With RPBE, we obtain for interstitial Cl in Al4Ca (I4/mmm) (remark: not checked against measurements; a host atom left its site as it relaxed; may depend on the cell's size) a formation energy relative to the most stable Cl site in the extreme Al-rich limit, where a native defect has zero formation energy of 1.26 eV, a formation energy relative to the most stable Cl site in the extreme Ca-rich limit, where a native defect has zero formation energy of 1.30 eV and an E_f − E_f,min for Cl sites at mid-range chemical potentials of 0.98 eV.